With PBEsol, we obtain for tetragonal Sr$_{2}$MgO$_{2}$ClBr in I4mm, tetragonal a static ε$_{r}$ of 10.2. Calculations on tetragonal Ga$_{2}$AlSb$_{3}$ in I$\bar{4}$m2, tetragonal with PBEsol yield a volume per atom of 28.7 Å³/atom.